When CrS (P6_3/mmc) ((0001) plane strained biaxially by +2.4%) is calculated with WC, the net magnetic moment is 0.00 μB per atom.

When Sc2HfTiRu2Co2 (P4mm) (+3.38% [001]/[110] shear strain) is calculated with DFT-LDA, the net magnetic moment is 0.00 μB per atom.

We ran BEEF-vdW on Pt5NiZn4 (P4/mmm) and found that its net magnetic moment is 0.10 μB per atom.

We ran DFT (PBEsol) on Ag7Ni2Sn3 (P3m1) and found that its net magnetic moment is 0.02 μB per atom.

When UAg2Si2 (P4/nmm) is calculated with mBEEF, the net magnetic moment is 0.55 μB per atom.

We ran DFT (PBEsol) on Bi2RuFeO6 (P4/mmm) (at 5 GPa) and found that its net magnetic moment is 0.54 μB per atom.

We ran AM05 on Ta2CrMn3 (R-3m) (parallel spin configuration) and found that its net magnetic moment is 0.40 μB per atom.

We ran r2SCAN meta-GGA on Mg4FeSTe4 (I-4) and found that its net magnetic moment is 0.40 μB per atom.

When Fe7Ni2 (P-3m1) ((0001) plane strained biaxially by +2.4%) is calculated with HSE06 hybrid DFT, the net magnetic moment is 2.48 μB per atom.

We ran HSE06 hybrid DFT on Ta3Co2Mo4 (P-3m1) and found that its net magnetic moment is 0.51 μB per atom.

We ran HSE06 hybrid DFT on Ti2CrCN2 (Fmm2) (at a pressure of 8 GPa) and found that its net magnetic moment is 0.00 μB per atom.

We ran DFT (PBEsol) on Np2Te5 (P4_2/nmc) (+1.5% strain applied along the [110] axis) (remark: doubtful: the k-mesh, or the interpolation on it, may be too coarse) and found that its net magnetic moment is 0.92 μB per atom.

We ran HISS on Cr3MnO8 (Cm) and found that its net magnetic moment is 0.75 μB per atom.

When Fe5CoZn2 (Pbam) is calculated with LDA (VWN), the net magnetic moment is 1.73 μB per atom.

We ran HSE06 hybrid DFT on RhCo4Ga5 (P4/mmm) and found that its net magnetic moment is 0.35 μB per atom.

We ran r2SCAN meta-GGA on MnNi3 (P6_3/mmc) and found that its net magnetic moment is 1.45 μB per atom. As measured, MnNi3 (Cu3Au(L1_2) type, ordered, Pm-3m) has a saturation moment per atom of 1.1 μB (extrapolated to 0 K, highest reported value).